## monoclinic hafnium dioxide, substitutional Cd impurity at the Hf site, μ_tot(q = +2) = 2 μB, μ_tot(q = +1) = 1 μB
HISS results
remark: the same atoms are lower as another defect
mass-weighted displacement ΔQ between the charge states (+2/+1): 3.51 amu^½ Å
largest displacement of an atom between the charge states (+2/+1): 0.17 Å

## quartz (silicon dioxide) in P3_221, substitutional Pt impurity at the Si site, net spin moment: 1 μB for charge -1, 0 μB for charge -2, metastable defect configuration for charge -2
HISS results
mass-weighted displacement ΔQ between the charge states (-1/-2): 2.87 amu^½ Å
largest displacement of an atom between the charge states (-1/-2): 0.28 Å

## β-silicon nitride, substitutional Y impurity at the Si site, net spin moment: 1 μB for charge -2, 0 μB for charge -3, metastable defect configuration for charge -2
DD-r2SCAN results
remark: one charge is never the lowest (negative U)
mass-weighted displacement ΔQ between the charge states (-2/-3): 4.00 amu^½ Å
largest displacement of an atom between the charge states (-2/-3): 0.56 Å